Relaxed structures from a DFT study of interstitial C at the coincidence interface of tetragonal MoSi2(110) with O-terminated α-quartz SiO2(0001)

They can include metastable forms and reference structures, such as a clean host or a free molecule. Learned potentials proposed many of the starting structures, and made any amorphous part.

A periodic cell (CMo47O84Si129), relaxed in r2SCAN with the first 48 atoms held:
261
Lattice="13.5521 0 0 6.7438 11.755 0 -0.2335 0.089 22.9267" pbc="T T T"
Si 16.516 5.208 0.252
Si 14.206 8.975 0.281
Si 16.353 10.419 0.336
Si 7.395 2.476 0.444
Si 11.933 5.32 0.374
Si 7.378 5.059 0.493
Si 9.69 6.48 0.521
Si 7.354 10.395 0.459
Si 11.919 10.469 0.474
Mo 9.691 11.632 0.635
Si 2.939 2.711 0.666
Mo 9.672 3.852 0.741
Mo 14.16 3.919 0.703
Mo 7.372 7.801 0.739
Mo 16.52 7.82 0.676
Mo 18.681 11.581 0.721
Si 5.207 1.284 0.845
Mo 5.17 3.839 0.82
Si 14.221 6.475 0.783
Mo 11.906 7.844 0.814
Mo 14.148 11.671 0.774
Si 9.551 1.259 0.918
Si 5.196 6.381 0.853
Si 9.777 9.135 0.862
Si 18.684 9.075 0.961
Si 13.561 1.619 1.105
Si 11.735 5.017 20.385
Si 16.52 6.663 20.63
Si 7.005 3.799 20.745
Si 12.997 10.16 20.708
Si 10.858 0.272 20.845
Si 2.146 1.629 20.866
O 11.549 3.495 20.899
Si 7.978 8.313 20.953
O 2.802 5.294 21.49
O 13.618 8.91 21.526
O 2.365 0.235 21.636
O 16.378 7.924 21.607
O 7.434 2.557 21.688
O 6.739 5.064 21.739
O 11.591 6.006 21.662
O 17.234 10.795 21.851
O 12.468 11.173 21.883
O 11.331 1.356 22
O 8.478 7.139 22.009
O 7.2 9.367 21.969
O 1.94 2.75 22.056
Si 11.523 3.014 22.494
Si 4.035 0.554 2.941
Mo 1.805 1.877 2.881
Si 8.583 3.198 2.906
Si 13.052 3.302 2.921
Si 6.311 4.475 2.922
Si 10.814 4.497 2.854
Si 15.316 4.523 2.894
Mo 8.563 5.823 2.934
Si 10.828 7.126 2.94
Si 15.361 7.141 2.923
Si 8.521 8.405 2.935
Si 13.067 8.447 2.916
Si 8.556 11.028 2.889
Si 13.077 11.012 2.902
Si 17.553 11.025 2.887
Si 8.54 0.544 3.006
Mo 6.297 1.883 3.006
Mo 10.842 1.863 2.983
Si 4.054 3.222 2.959
Mo 4.042 5.826 3.005
Mo 13.08 5.836 2.962
Si 6.318 7.112 2.972
Si 17.541 8.414 3.024
Mo 6.3 9.72 3.015
Mo 10.794 9.737 3.019
Mo 15.332 9.72 3.008
Si 13.078 0.465 3.065
Si 0.68 1.242 5.211
Si 5.2 1.23 5.181
Si 9.726 1.243 5.202
Si 2.903 2.53 5.177
Si 7.448 2.537 5.212
Si 11.953 2.545 5.212
Mo 5.179 3.845 5.212
Mo 9.707 3.848 5.2
Mo 14.212 3.833 5.184
Si 2.912 5.157 5.215
Si 7.457 5.154 5.181
Si 11.957 5.157 5.212
Si 9.677 6.441 5.173
Si 5.164 6.454 5.192
Si 14.19 6.457 5.19
Mo 7.433 7.757 5.231
Mo 11.947 7.758 5.225
Si 5.172 9.069 5.247
Si 9.689 9.072 5.203
Si 14.215 9.08 5.201
Si 7.417 10.352 5.244
Si 11.941 10.369 5.225
Si 16.44 10.361 5.214
Mo 9.659 11.694 5.202
Mo 14.192 11.681 5.232
Mo 18.711 11.675 5.239
Mo 16.457 7.759 5.256
Si 4.044 0.554 7.414
Mo 1.791 1.877 7.445
Mo 6.328 1.875 7.45
Si 4.078 3.168 7.437
Si 6.326 4.485 7.45
Mo 4.048 5.798 7.439
Si 8.583 0.588 7.466
Si 13.068 0.581 7.464
Mo 10.823 1.905 7.451
Si 8.598 3.193 7.487
Si 10.827 4.469 7.52
Si 15.315 4.461 7.457
Mo 8.574 5.778 7.466
Mo 13.099 5.798 7.503
Si 6.305 7.101 7.498
Si 10.821 7.099 7.452
Si 15.342 7.118 7.483
Si 8.561 8.391 7.482
Si 13.069 8.421 7.487
Mo 6.287 9.686 7.498
Mo 10.803 9.713 7.465
Mo 15.325 9.729 7.505
Si 8.526 11.007 7.489
Si 13.065 11.034 7.507
Si 17.594 11.03 7.501
Si 13.061 3.168 7.551
Si 17.616 8.435 7.583
Si 3.118 5.003 9.534
Si 5.124 1.245 9.607
Mo 5.215 3.814 9.581
Mo 9.589 11.675 9.649
Mo 18.713 11.67 9.642
Si 9.815 1.271 9.737
Si 14.146 1.251 9.657
Si 2.906 2.462 9.698
Si 7.435 2.535 9.708
Mo 14.261 3.791 9.729
Si 7.484 5.091 9.706
Si 12.005 5.053 9.743
Si 5.193 6.438 9.747
Si 9.72 6.421 9.692
Mo 7.478 7.701 9.714
Mo 11.956 7.739 9.687
Si 9.723 9.04 9.735
Si 16.431 10.462 9.747
Mo 14.13 11.726 9.711
Mo 9.738 3.839 9.781
Si 14.115 6.554 9.782
Mo 16.456 7.759 9.755
Si 14.204 9.148 9.791
Si 7.371 10.302 9.775
Si 11.845 10.362 9.769
Mo 5.104 9.107 10.204
Mo 12.015 2.496 10.745
C 15.471 5.689 10.712
Si 6.682 0.639 11.906
O 9.965 3.719 11.94
Si 15.543 4.243 11.901
Si 7.595 6.771 11.933
Si 16.673 8.919 11.903
Si 8.905 11.399 11.912
Si 12.233 7.579 12.024
O 3.513 3.549 12.295
O 5.351 1.483 12.415
O 12.474 1.999 12.557
O 18.239 8.888 12.576
O 0.827 0.085 12.736
O 8.684 5.895 12.76
O 13.51 6.955 12.815
O 9.581 10.251 12.824
O 6.283 6.747 12.935
O 15.75 9.767 12.924
Si 4.415 2.557 13.247
Si 9.358 4.465 13.225
O 11.273 8.154 13.196
O 7.506 0.281 13.264
O 15.018 4.751 13.357
Si 13.33 1.042 13.543
Si 5.516 7.972 13.666
Si 14.24 6.042 13.942
Si 10.43 9.367 13.854
O 8.167 3.627 14.012
Si 15.159 10.873 13.95
O 5.479 3.422 14.098
O 3.374 1.706 14.161
O 10.53 4.849 14.294
O 6.664 8.898 14.34
O 12.294 0.136 14.406
O 11.504 10.363 14.535
O 14.28 1.876 14.57
O 15.32 6.986 14.698
O 4.422 7.384 14.684
O 16.397 11.573 14.678
O 9.355 8.683 14.828
O 13.101 5.458 14.892
Si 6.853 3.51 14.97
O 14.166 10.095 14.953
Si 2.186 1.814 15.278
Si 11.625 5.135 15.442
Si 7.859 8.704 15.431
Si 17.808 11.749 15.444
Si 16.669 7.068 15.592
Si 12.697 10.223 15.626
O 6.937 2.196 15.93
O 6.687 4.827 15.886
O 2.394 3.17 16.105
O 7.631 7.281 16.111
O 2.3 0.508 16.237
O 10.907 1.324 16.334
O 3.355 5.649 16.315
O 11.211 6.441 16.307
O 11.804 3.827 16.366
O 12.43 8.859 16.418
O 18.053 10.444 16.376
O 7.79 9.917 16.473
O 12.648 11.548 16.532
O 16.508 8.287 16.643
Si 7.249 5.943 16.9
Si 6.527 1.166 17.116
Si 2.683 4.402 17.1
Si 11.275 2.593 17.25
Si 11.882 7.58 17.237
Si 8.465 11.147 17.262
Si 17.312 9.457 17.434
O 8.604 5.378 17.566
O 14.821 4.887 17.713
O 7.891 0.775 17.913
O 9.944 3.102 18.018
O 6.089 6.333 17.954
O 13.188 7.008 17.997
O 5.37 1.798 18.059
O 7.25 11.769 18.109
O 3.732 3.904 18.216
O 10.683 8.115 18.186
O 9.674 10.598 18.202
O 12.44 2.131 18.273
O 4.902 8.746 18.348
O 16.234 10.347 18.263
Si 9.341 4.46 18.66
Si 14.157 5.949 18.744
Si 4.529 2.775 19.049
Si 5.552 7.414 19.037
Si 15.329 11.507 18.959
Si 13.231 0.984 19.086
Si 10.326 9.402 19.094
O 10.567 5.313 19.297
O 15.368 6.715 19.478
O 8.225 4.073 19.744
O 13.213 5.13 19.759
O 11.71 9.853 19.781
O 14.142 10.834 19.804
O 9.575 0.613 19.931
O 3.43 1.955 19.92
O 4.43 6.688 19.92
O 6.865 7.822 19.908
O 18.9 11.819 19.902
O 5.613 3.504 19.988
O 0.753 1.689 20.053
O 9.237 8.955 20.208

A slab (CMo47O84Si129, net moment 1.7 μB), relaxed in r2SCAN with the first 48 atoms held:
261
Lattice="13.5521 0 0 6.7438 11.755 0 0 0 35.76" pbc="T T F"
Si 11.735 5.017 15.068
Si 16.52 6.663 15.313
Si 7.005 3.799 15.428
Si 12.997 10.16 15.391
Si 10.858 0.272 15.528
Si 2.146 1.629 15.549
O 11.549 3.495 15.582
Si 7.978 8.313 15.636
O 16.354 5.294 16.173
O 13.618 8.91 16.209
O 2.365 0.235 16.319
O 11.591 6.006 16.345
O 16.378 7.924 16.29
O 7.434 2.557 16.372
O 6.739 5.064 16.422
O 17.234 10.795 16.534
O 12.468 11.173 16.567
O 11.331 1.356 16.683
O 1.94 2.75 16.739
O 8.478 7.139 16.692
O 7.2 9.367 16.652
Si 11.523 3.014 17.177
Si 16.282 5.297 17.862
Si 13.972 9.064 17.891
Si 16.12 10.508 17.946
Si 11.7 5.409 17.984
Si 7.162 2.565 18.054
Si 7.144 5.148 18.103
Si 9.457 6.569 18.131
Si 7.121 10.484 18.069
Si 11.685 10.558 18.084
Mo 9.457 11.721 18.245
Si 2.705 2.8 18.276
Mo 13.926 4.008 18.313
Mo 7.139 7.89 18.349
Mo 16.287 7.909 18.286
Mo 18.447 11.67 18.331
Mo 7.171 0.005 18.384
Mo 4.936 3.928 18.43
Mo 9.439 3.941 18.351
Si 13.987 6.564 18.393
Mo 11.673 7.933 18.424
Si 9.317 1.348 18.528
Si 4.974 1.372 18.454
Si 4.962 6.47 18.463
Si 9.544 9.224 18.472
Si 18.451 9.164 18.571
Si 13.327 1.708 18.715
O 4.017 2.942 6.504
O 4.985 1.686 6.689
O 5.433 7.738 6.85
O 13.78 0.623 6.864
O 8.92 5.311 6.886
O 11.011 8.507 6.965
O 15.118 11.376 7.11
O 15.075 5.352 7.188
O 7.63 11.169 7.713
Si 4.434 2.479 7.996
O 8.366 6.205 8.112
O 17.596 9.544 8.065
O 11.451 7.616 8.234
O 15.634 4.368 8.334
Si 5.095 8.264 8.332
Si 9.087 4.778 8.403
O 16.236 9.176 8.429
Si 13.547 0.546 8.461
Si 10.579 8.976 8.452
Si 15.378 10.636 8.485
Si 14.603 5.573 8.723
O 5.468 3.343 8.87
O 3.418 1.7 8.966
O 8.162 3.587 8.967
O 9.077 8.891 8.963
O 12.122 0.211 9.08
O 10.517 4.705 9.111
O 6.397 8.837 9.107
O 13.123 5.209 9.181
O 11.347 10.196 9.183
O 4.348 7.209 9.312
O 14.044 10.126 9.265
O 14.309 1.578 9.436
O 16.228 11.61 9.483
O 15.198 6.769 9.618
Si 6.767 3.548 9.797
Si 7.783 8.754 9.908
Si 11.77 5.092 10.046
Si 2.241 1.772 10.06
Si 12.689 10.221 10.106
Si 10.926 0.047 10.151
Si 16.659 7.014 10.311
O 6.63 4.96 10.57
O 7.83 7.363 10.733
O 6.849 2.327 10.846
O 2.3 3.211 10.776
O 11.478 6.483 10.826
O 7.868 10 10.948
O 10.855 1.418 10.999
O 12.667 11.582 10.988
O 2.452 0.578 11.14
O 11.971 3.878 11.105
O 3.411 5.648 11.137
O 12.582 8.937 11.086
O 18 10.539 11.129
O 16.551 8.273 11.332
Si 7.287 6.074 11.529
Si 6.498 1.089 11.808
Si 2.721 4.364 11.816
Si 12.04 7.621 11.83
Si 11.323 2.639 11.919
Si 8.499 11.107 11.93
Si 17.297 9.471 12.123
O 8.594 5.431 12.246
O 14.88 4.824 12.5
O 7.882 0.683 12.563
O 6.132 6.5 12.576
O 13.292 7.012 12.643
O 10.001 3.186 12.686
O 3.799 3.755 12.845
O 10.804 8.071 12.795
O 7.25 11.662 12.802
O 5.361 1.56 12.874
O 12.451 2.075 12.944
O 9.649 10.47 12.884
O 16.196 10.28 13.004
O 18.443 8.819 13.08
Si 9.336 4.508 13.334
Si 14.187 5.938 13.437
Si 15.329 11.479 13.646
Si 13.247 0.926 13.745
Si 4.568 2.669 13.743
Si 5.538 7.472 13.715
Si 10.365 9.306 13.742
O 10.548 5.351 14.017
O 15.357 6.734 14.196
O 8.23 4.088 14.431
O 13.206 5.15 14.446
O 11.713 9.812 14.478
O 14.146 10.862 14.539
O 12.171 0.048 14.614
O 9.581 0.608 14.608
O 4.425 6.691 14.582
O 6.829 7.838 14.638
O 14.324 1.654 14.71
O 3.457 1.942 14.67
O 5.636 3.469 14.654
O 9.279 8.839 14.869
Mo 1.568 1.973 20.506
Si 8.338 3.293 20.513
Si 12.813 3.398 20.527
Si 6.07 4.569 20.544
Si 10.57 4.594 20.462
Si 15.081 4.619 20.493
Si 10.584 7.22 20.548
Si 15.122 7.236 20.525
Si 8.28 8.501 20.549
Si 12.825 8.544 20.524
Si 8.318 11.126 20.506
Si 12.831 11.108 20.509
Si 17.314 11.124 20.493
Si 8.294 0.64 20.611
Si 3.796 0.653 20.558
Mo 6.054 1.975 20.629
Mo 10.597 1.963 20.596
Si 3.818 3.318 20.574
Mo 3.807 5.923 20.621
Mo 8.32 5.918 20.561
Mo 12.839 5.933 20.575
Si 6.08 7.207 20.589
Si 17.305 8.513 20.629
Mo 6.065 9.817 20.632
Mo 10.55 9.834 20.642
Mo 15.09 9.818 20.621
Si 12.838 0.564 20.674
Mo 2.671 0.044 22.843
Mo 11.726 0.031 22.844
Si 4.949 1.334 22.818
Si 9.467 1.34 22.792
Si 13.996 1.352 22.814
Si 2.675 2.642 22.799
Si 7.187 2.634 22.839
Si 11.703 2.644 22.819
Mo 4.937 3.945 22.842
Mo 9.455 3.944 22.819
Mo 13.969 3.941 22.8
Si 7.207 5.258 22.814
Si 11.709 5.263 22.812
Si 16.232 5.258 22.823
Si 9.428 6.547 22.794
Si 4.925 6.553 22.82
Si 13.949 6.564 22.782
Mo 11.699 7.86 22.839
Si 9.439 9.172 22.827
Si 13.959 9.177 22.802
Si 11.693 10.474 22.847
Si 16.198 10.461 22.804
Mo 7.197 0.023 22.852
Mo 7.182 7.867 22.868
Mo 16.221 7.864 22.856
Si 18.49 9.179 22.852
Si 7.177 10.463 22.866
Si 15.122 4.621 25.046
Si 3.793 0.655 25.091
Si 8.292 0.669 25.062
Si 12.836 0.702 25.069
Mo 1.567 2.002 25.056
Mo 6.055 1.978 25.114
Mo 10.57 1.991 25.061
Si 3.827 3.295 25.134
Si 8.321 3.306 25.075
Si 12.855 3.312 25.09
Si 6.049 4.583 25.097
Si 10.574 4.588 25.075
Mo 3.803 5.9 25.065
Mo 8.326 5.894 25.103
Mo 12.862 5.894 25.086
Si 6.062 7.221 25.146
Si 10.59 7.217 25.095
Si 15.096 7.233 25.05
Si 8.298 8.496 25.136
Si 12.816 8.507 25.105
Si 17.384 8.533 25.111
Mo 6.024 9.841 25.146
Mo 10.553 9.816 25.08
Mo 15.081 9.821 25.09
Si 8.293 11.118 25.122
Si 12.821 11.126 25.139
Si 17.342 11.132 25.063
Si 9.267 1.33 27.25
Si 14.013 1.45 27.21
Mo 16.273 7.975 27.229
Mo 7.189 0.029 27.316
Mo 11.694 0.179 27.251
C 10.873 2.218 27.316
Si 2.72 2.457 27.349
Mo 9.487 3.929 27.254
Mo 14.042 3.99 27.277
Si 7.149 5.189 27.319
Si 11.671 5.239 27.294
Si 16.269 5.464 27.335
Mo 7.148 7.818 27.342
Mo 11.731 7.829 27.266
Si 16.235 10.618 27.264
Mo 9.358 11.722 27.273
Si 4.89 1.165 27.382
Si 7.194 2.691 27.354
Mo 4.928 3.908 27.354
Si 4.919 6.575 27.371
Si 9.506 6.588 27.371
Si 13.981 6.606 27.395
Si 9.47 9.144 27.353
Si 13.959 9.215 27.405
Si 11.614 10.395 27.382
Si 7.103 10.391 27.482
Mo 18.37 9.218 27.827
Mo 12.289 2.845 28.54
Si 2.696 3.958 29.069
Si 13.447 0.402 29.22
Si 5.965 2.056 29.232
Si 8.297 5.885 29.215
Si 12.987 5.398 29.289
Si 15.616 9.43 29.257

A slab (Mo47O84Si129, net moment 1.5 μB), relaxed in r2SCAN with the first 48 atoms held:
260
Lattice="13.5521 0 0 6.7438 11.755 0 0 0 35.76" pbc="T T F"
Si 11.735 5.017 15.068
Si 16.52 6.663 15.313
Si 7.005 3.799 15.428
Si 12.997 10.16 15.391
Si 10.858 0.272 15.528
Si 2.146 1.629 15.549
O 11.549 3.495 15.582
Si 7.978 8.313 15.636
O 16.354 5.294 16.173
O 13.618 8.91 16.209
O 2.365 0.235 16.319
O 11.591 6.006 16.345
O 16.378 7.924 16.29
O 7.434 2.557 16.372
O 6.739 5.064 16.422
O 17.234 10.795 16.534
O 12.468 11.173 16.567
O 11.331 1.356 16.683
O 1.94 2.75 16.739
O 8.478 7.139 16.692
O 7.2 9.367 16.652
Si 11.523 3.014 17.177
Si 16.282 5.297 17.862
Si 13.972 9.064 17.891
Si 16.12 10.508 17.946
Si 11.7 5.409 17.984
Si 7.162 2.565 18.054
Si 7.144 5.148 18.103
Si 9.457 6.569 18.131
Si 7.121 10.484 18.069
Si 11.685 10.558 18.084
Mo 9.457 11.721 18.245
Si 2.705 2.8 18.276
Mo 13.926 4.008 18.313
Mo 7.139 7.89 18.349
Mo 16.287 7.909 18.286
Mo 18.447 11.67 18.331
Mo 7.171 0.005 18.384
Mo 4.936 3.928 18.43
Mo 9.439 3.941 18.351
Si 13.987 6.564 18.393
Mo 11.673 7.933 18.424
Si 9.317 1.348 18.528
Si 4.974 1.372 18.454
Si 4.962 6.47 18.463
Si 9.544 9.224 18.472
Si 18.451 9.164 18.571
Si 13.327 1.708 18.715
O 4.03 2.934 6.503
O 4.994 1.676 6.697
O 13.779 0.624 6.864
O 8.919 5.309 6.887
O 5.438 7.735 6.851
O 11.013 8.502 6.965
O 15.112 11.37 7.112
O 15.07 5.355 7.186
O 7.625 11.167 7.712
Si 4.436 2.473 7.998
O 8.365 6.202 8.112
O 17.596 9.541 8.064
O 11.451 7.612 8.236
O 15.631 4.368 8.328
Si 5.095 8.262 8.332
Si 9.085 4.776 8.404
O 16.237 9.174 8.431
Si 13.544 0.545 8.462
Si 10.58 8.974 8.451
Si 15.376 10.633 8.487
Si 14.601 5.572 8.722
O 5.466 3.336 8.877
O 3.412 1.7 8.963
O 8.161 3.583 8.967
O 9.077 8.89 8.959
O 12.118 0.211 9.079
O 10.515 4.705 9.113
O 6.397 8.834 9.109
O 13.121 5.208 9.181
O 11.347 10.195 9.181
O 4.346 7.208 9.312
O 14.045 10.119 9.27
O 14.305 1.576 9.439
O 16.226 11.61 9.482
O 15.197 6.767 9.618
Si 6.768 3.548 9.8
Si 7.784 8.754 9.907
Si 11.769 5.092 10.047
Si 2.238 1.772 10.06
Si 12.687 10.221 10.106
Si 10.923 0.046 10.151
Si 16.658 7.013 10.311
O 6.632 4.964 10.566
O 7.834 7.365 10.736
O 2.296 3.212 10.773
O 11.477 6.483 10.826
O 6.852 2.333 10.857
O 7.87 10.003 10.944
O 10.852 1.418 10.999
O 12.666 11.588 10.98
O 2.452 0.581 11.143
O 11.97 3.878 11.106
O 3.411 5.646 11.138
O 12.576 8.941 11.092
O 17.997 10.538 11.128
O 16.55 8.272 11.333
Si 7.289 6.074 11.529
Si 6.5 1.088 11.809
Si 2.721 4.361 11.815
Si 12.04 7.62 11.832
Si 11.323 2.638 11.919
Si 8.501 11.106 11.929
Si 17.297 9.469 12.123
O 8.595 5.427 12.244
O 14.882 4.822 12.503
O 7.884 0.675 12.559
O 6.134 6.499 12.576
O 13.295 7.011 12.64
O 10.002 3.184 12.689
O 3.801 3.748 12.839
O 10.805 8.067 12.799
O 7.251 11.658 12.804
O 5.366 1.554 12.88
O 12.453 2.073 12.941
O 9.651 10.467 12.881
O 16.199 10.276 13.009
O 18.446 8.817 13.078
Si 9.337 4.506 13.334
Si 14.187 5.937 13.437
Si 15.33 11.476 13.646
Si 13.248 0.924 13.744
Si 4.57 2.666 13.743
Si 5.539 7.471 13.714
Si 10.365 9.304 13.743
O 10.548 5.351 14.017
O 15.357 6.734 14.197
O 8.23 4.088 14.431
O 13.205 5.151 14.446
O 11.713 9.812 14.478
O 14.146 10.862 14.54
O 12.172 0.049 14.615
O 9.581 0.607 14.607
O 4.424 6.691 14.581
O 6.83 7.837 14.638
O 14.326 1.654 14.708
O 3.458 1.943 14.671
O 5.636 3.469 14.653
O 9.278 8.841 14.869
Mo 1.567 1.971 20.506
Si 8.338 3.291 20.511
Si 12.812 3.397 20.527
Si 6.067 4.567 20.541
Si 10.571 4.593 20.459
Si 15.078 4.619 20.499
Si 10.585 7.222 20.543
Si 15.123 7.238 20.526
Si 8.279 8.502 20.546
Si 12.829 8.549 20.522
Si 8.316 11.127 20.502
Si 12.837 11.111 20.516
Si 17.314 11.125 20.498
Si 8.299 0.642 20.62
Si 3.797 0.654 20.557
Mo 6.055 1.974 20.629
Mo 10.598 1.962 20.604
Si 3.816 3.317 20.573
Mo 3.803 5.923 20.621
Mo 8.318 5.917 20.553
Mo 12.839 5.935 20.571
Si 6.076 7.206 20.585
Si 17.302 8.513 20.631
Mo 6.062 9.819 20.63
Mo 10.553 9.837 20.639
Mo 15.094 9.821 20.628
Si 12.835 0.566 20.679
Mo 2.672 0.043 22.838
Si 4.952 1.333 22.813
Si 9.479 1.341 22.817
Si 13.991 1.351 22.819
Si 2.667 2.641 22.797
Si 7.191 2.63 22.836
Si 11.707 2.645 22.831
Mo 4.932 3.941 22.84
Mo 9.456 3.943 22.811
Mo 13.97 3.942 22.796
Si 7.201 5.254 22.797
Si 11.714 5.265 22.8
Si 16.226 5.257 22.83
Si 4.916 6.549 22.818
Si 9.427 6.546 22.775
Si 13.953 6.568 22.776
Mo 11.7 7.868 22.829
Si 9.44 9.174 22.814
Si 13.968 9.183 22.81
Si 18.485 9.174 22.848
Si 11.7 10.48 22.846
Si 16.201 10.468 22.821
Mo 7.209 0.029 22.873
Mo 11.725 0.028 22.859
Mo 7.178 7.864 22.855
Mo 16.22 7.864 22.866
Si 7.176 10.459 22.855
Si 10.564 4.589 25.047
Si 3.79 0.652 25.072
Si 8.333 0.691 25.145
Si 12.831 0.681 25.088
Mo 1.562 1.986 25.062
Mo 6.058 1.978 25.108
Mo 10.601 2.008 25.106
Si 3.817 3.286 25.136
Si 8.337 3.306 25.063
Si 12.82 3.297 25.127
Si 6.038 4.566 25.078
Si 15.102 4.607 25.053
Mo 3.791 5.887 25.08
Mo 8.314 5.892 25.064
Mo 12.858 5.905 25.061
Si 6.044 7.194 25.127
Si 10.586 7.224 25.055
Si 15.092 7.235 25.074
Si 8.305 8.483 25.102
Si 12.819 8.517 25.088
Si 17.371 8.524 25.129
Mo 6.032 9.811 25.131
Mo 10.555 9.822 25.074
Mo 15.086 9.837 25.118
Si 8.293 11.115 25.11
Si 17.36 11.139 25.113
Si 12.836 11.141 25.157
Si 13.884 1.522 27.191
Mo 13.987 3.997 27.248
Si 11.656 5.285 27.203
Mo 11.702 7.855 27.226
Mo 11.782 0.057 27.328
Si 4.883 1.173 27.318
Si 2.664 2.457 27.349
Si 7.266 2.655 27.267
Mo 9.469 4.006 27.267
Si 7.111 5.19 27.254
Si 16.198 5.458 27.33
Si 9.481 6.607 27.295
Mo 7.149 7.747 27.292
Mo 16.235 7.985 27.274
Si 16.235 10.674 27.318
Mo 9.331 11.717 27.29
Mo 7.216 0.075 27.354
Si 9.6 1.442 27.436
Mo 4.923 3.855 27.376
Si 4.887 6.522 27.413
Si 13.896 6.57 27.447
Si 9.479 9.124 27.35
Si 13.908 9.245 27.37
Si 7.182 10.219 27.379
Si 11.608 10.411 27.375
Mo 18.402 9.161 27.703
Mo 11.761 2.833 27.997
Si 0.431 0.117 29.038
Si 6.001 2.098 29.147
Si 2.649 3.965 29.071
Si 8.355 5.752 29.145
Si 15.469 9.47 29.24
Si 12.831 5.072 29.278
